Simulation summary

aqueous-phase F⁻ attack that cleaves the Si–N bond of the SiN_x model cluster SiF3-NHSi(NH2)3, extra explicit waters: 3, etchant: 1 M, mechanism: associative | ωB97M-V/C-PCM//B3LYP-D4 (remark: this method missed its lab check; the change with temperature is unreliable; ωB97M-V's Si-N barriers are far below those from measured etch rates) | decadic logarithm of the Eyring–Polanyi rate per bond in s⁻¹ at 80 °C with etchant at 1 mol dm⁻³ 4.3
aqueous-phase Ge-O bond scission by H3PO4 in the SiGe oxide model cluster Ge(OH)3-OSiH3, extra explicit waters: 6, etchant: 1 M, mechanism: associative | ωB97M-V/C-PCM//B3LYP-D4 (remark: this method missed its lab check; the change with temperature is unreliable) | decadic logarithm of the Eyring–Polanyi rate per bond in s⁻¹ at 80 °C with etchant at 1 mol dm⁻³ 1.6 | decadic logarithm of the Eyring–Polanyi rate per bond in s⁻¹ at 160 °C with etchant at 1 mol dm⁻³ 1.5
aqueous cleavage of the Si-O bond of Si(OH)3-OH by acetic acid, extra explicit waters: 3, etchant: 1 M, mechanism: associative | ωB97M-V/C-PCM//B3LYP-D4 (remark: this method missed its lab check; the change with temperature is unreliable; rough, as its top isn't a saddle) | decadic logarithm of the Eyring–Polanyi rate per bond in s⁻¹ at 80 °C with etchant at 1 mol dm⁻³ 0.0
the aqueous cleavage of the Ga-As bond of GaCl2(H2O)-AsH2 (a cluster model of GaAs) by OH⁻, 3 further explicit waters, etchant at 1 mol/L, hydrolysis | ωB97M-V/C-PCM//B3LYP-D4 (remark: this method missed its lab check; the change with temperature is unreliable; the metal has fewer neighbors than in many solids, so may react far more easily than its film; the metal may hold too few waters; ωB97M-V's barriers on metals are below measured ones) | decadic logarithm of the Eyring–Polanyi rate per bond in s⁻¹ at 80 °C with etchant at 1 mol dm⁻³ -1.5
aqueous oxidation of the Ge-Ge bond of GeH3-GeH3 (a cluster model of germanium) by H2O2 with HF, 3 additional explicit water molecules, 1 M preassociated etchant, single-step oxidation | r2SCAN-D4/SMD//B3LYP-D4 (remark: this method missed its lab check; the change with temperature is unreliable; B3LYP-D4 and ωB97M-V disagree, so the saddle may be misplaced; ωB97M-V's barriers for Ge and SiGe are far above those from measured etch rates) | log₁₀(k_TST/s⁻¹) per bond (80 °C, [preassociated etchant] = 1 M) -4.1
aqueous Si-N bond scission in Si(NH2)(OH)2-N(SiH3)2 (a cluster representing silicon nitride) by H3PO4 in the presence of H3O⁺, 3 extra explicit H2O, [preassociated etchant] = 1 M, associative mechanism | LC-ωPBE-D3(BJ)/SMD//B3LYP-D4 (remark: this method missed its lab check; the change with temperature is unreliable; probably overstates the barrier, as another protonated group would leave first; ωB97M-V's Si-N barriers are far below those from measured etch rates) | log₁₀(k_TST/s⁻¹) per bond (80 °C, [preassociated etchant] = 1 M) 6.2 | log₁₀(k_TST/s⁻¹) per bond (160 °C, [preassociated etchant] = 1 M) 7.1
aqueous Si(GeH3)(OH)F-GeH3 + HF2⁻ reaction (Si–Ge cleavage, SiGe cluster model), extra explicit waters: 3, etchant: 1 M, mechanism: associative | PBE0-D3(BJ)/SMD//B3LYP-D4 (remark: this method missed its lab check; the change with temperature is unreliable; the vibrations don't confirm a saddle; ωB97M-V's barriers for Ge and SiGe are far above those from measured etch rates) | decadic logarithm of the Eyring–Polanyi rate per bond in s⁻¹ at 80 °C with etchant at 1 mol dm⁻³ 4.9
the aqueous cleavage of the Si-N bond of Si(NHSiH3)F2-NHSiH3 (a cluster model of silicon nitride) by H3PO4 with H3O⁺, 3 further explicit waters, etchant at 1 mol/L, its parts already together, associative path | LC-ωPBE-D3(BJ)/SMD//B3LYP-D4 (remark: this method missed its lab check; the change with temperature is unreliable; ωB97M-V's Si-N barriers are far below those from measured etch rates) | log₁₀(k_TST/s⁻¹) per bond (80 °C, [preassociated etchant] = 1 M) 3.8 | log₁₀(k_TST/s⁻¹) per bond (160 °C, [preassociated etchant] = 1 M) 3.7
the aqueous cleavage of the Si-O bond of Si(OH)2-O in the ring Si(OH)2O(SiH2O) (a cluster model of strained SiO2) by F⁻ with NH4⁺, 3 further explicit waters, etchant at 1 mol/L, its parts already together, associative path | r2SCAN-D4/SMD//B3LYP-D4 (remark: this method missed its lab check; the change with temperature is unreliable) | log₁₀(k_TST/s⁻¹) per bond (80 °C, [preassociated etchant] = 1 M) 9.3
the aqueous cleavage of the Sn-O bond of Sn(CH3)(OH)2-OSn(OH)2CH3 (a cluster model of a tin-oxo resist) by HCl, 3 further explicit waters, etchant at 1 mol/L, its parts already together, a path on which the metal first binds the new group | PBE0-D3(BJ)/SMD//B3LYP-D4 (remark: this method missed its lab check; the change with temperature is unreliable; the vibrations don't confirm a saddle; the metal has fewer neighbors than in many solids, so may react far more easily than its film; the metal may hold too few waters; ωB97M-V's barriers on metals are below measured ones; forms with a further bridge, which can be much lower, were left out) | log₁₀(k_TST/s⁻¹) per bond (80 °C, [preassociated etchant] = 1 M) 10.0
Si-H bond of Si(OSiH3)(SiH3)2-H, a model cluster for native silicon oxide, oxidized by aqueous H2SO5, 3 additional explicit water molecules, 1 M preassociated etchant, single-step oxidation | LC-ωPBE-D3(BJ)/SMD//B3LYP-D4 (remark: this method missed its lab check; the change with temperature is unreliable) | log₁₀(k_TST/s⁻¹) per bond (80 °C, [preassociated etchant] = 1 M) -10.1 | log₁₀(k_TST/s⁻¹) per bond (130 °C, [preassociated etchant] = 1 M) -8.3
aqueous SiH2(GeH3)-GeH3 + OH⁻ reaction (Si–Ge cleavage, SiGe cluster model), etchant at 1 mol/L, no additional explicit waters, associative path | r2SCAN-D4/SMD//B3LYP-D4 (remark: this method missed its lab check; the change with temperature is unreliable; with so few waters the barrier may be far off; ωB97M-V's barriers for Ge and SiGe are far above those from measured etch rates) | decadic logarithm of the Eyring–Polanyi rate per bond in s⁻¹ at 80 °C with etchant at 1 mol dm⁻³ 8.4